HSE06-D3(BJ)//r2SCAN+rVV10 gives the reaction O-H* + Mo(NtBu)2(NMe2)2 → O-Mo(NtBu)2(NMe2)* + HNMe2 (Mo(NtBu)2(NMe2)2 = bis(tert-butylimido)bis(dimethylamido)molybdenum) at a full inhibitor layer of acetic acid (bound by AcOH + OH* → C2H3O2* + H2O; 3.4 per nm²), less one molecule per cell, on a-SiO2 with a surface OH coverage of 4.1 per nm² (slab cell with a surface area of 1.45 nm²) (remark: not checked against measurements; one patch of a glass that a learned potential made; the slab has a lower form) a ΔE_rxn (separated reactants → adsorbed products) of -1.43 eV.
HSE06-D3(BJ)//r2SCAN+rVV10 predicts that the etch step (*Si)2(*SiF)SiF → the surface without it + SiF2(g) (SiF2 leaving, with its neighbour's F) on Si(100)-(2×1):F with one F on each dimer atom (A = 1.18 nm² per surface cell) (remark: not checked against measurements) has an energy change of the step to separated products, at the best site found of 4.92 eV.
rev-vdW-DF2 predicts that the reaction SiH2OCH(CH2N(CH3)2)(CH3)* → SiHOCH(CH2N(CH3)2)(CH3)* + H* on Si-terminated NiSi2(111) (remark: not checked against measurements) has a reaction energy at infinite separation of the adsorbed species of 0.28 eV.
optB88-vdW//rev-vdW-DF2 gives NCCN* dissociation to CCN* + N* at the (10-15) surface of ruthenium (remark: not checked against measurements) a reaction energy at infinite separation of the adsorbed species of -1.21 eV.